First-principles data

Within PBE, the (010) face of GaIn<sub>2</sub>Sb<sub>2</sub>As in No. 8 (9.0 Å film) is found to have a mean distance to the nearest neighbour of 2.619 Å, a distance between the film's outermost nuclei of 7.491 Å and a shortest distance between two atoms of 2.451 Å.